[r2SCAN] hcp Ru (112̄1)[11̄00] symmetric tilt grain boundary containing Ni, 1 solute atom per 0.84 nm² (remark: not checked against measurements; the host has moments that may be an artifact): surface segregation energy from a substitutional site in bulk Ru, solute at its most stable site on either fracture surface (negative if bound) = -0.85 eV